Computed values

DFT-r2SCAN run on HfV2C2 [Immm, orthorhombic] finished: ΔHf = -0.80 eV atom⁻¹
DFT (LDA) run on La6MoO12 [R-3, rhombohedral] (remark: doubtful: it includes the strain energy of another functional's geometry) finished: ΔHf = -3.42 eV atom⁻¹
MS1 run on KNdSe2 [R-3m, rhombohedral] (remark: not the ground state) finished: ΔHf = -1.89 eV atom⁻¹
PET-OMAD-S (machine-learned potential) run on TlGeTe3 [P-31m] (remark: doubtful: it includes the strain energy of another functional's geometry) finished: ΔHf = 0.00 eV atom⁻¹
DFT-PBEsol run on Sn4C5 [C2/m, monoclinic] finished: ΔHf = 1.60 eV atom⁻¹
SevenNet-l3i5 (machine-learned potential) run on BaPbScTiO6 [F-43m] finished: ΔHf = -2.57 eV atom⁻¹
DFT-r2SCAN run on Mn3Ni2IrSi6 [C2/m, monoclinic] finished: ΔHf = -0.27 eV atom⁻¹
DFT-PBEsol run on PtBiSe [Pmn21, orthorhombic] finished: ΔHf = -0.33 eV atom⁻¹